First-principles data

At the DFT-r2SCAN level, ordered CdS0.75Te0.25 (space group P3m1, No. 156) shows a calculated smallest direct gap of 0.287 eV. At the DFT (LDA) level, ordered WSe1.5S0.5 (space group Pm, No. 6) (remark: doubtful: it includes the strain energy of another functional's geometry) shows an energy relative to the Cm order of 1.704 meV/atom. At the SevenNet-0 (machine-learned potential) level, NiCuIn (space group P3m1, No. 156) (5 GPa) shows a volume of 14 Å³/atom. At the DFT-PBEsol level, Pt3Au (space group Pm-3m, No. 221) shows a density of 21.02 g/cm³, a mean distance to the nearest neighbour of 2.795 Å, a lattice constant a of 3.953 Å and a mean distance from the Pt site to its 12 nearest neighbours of 2.795 Å.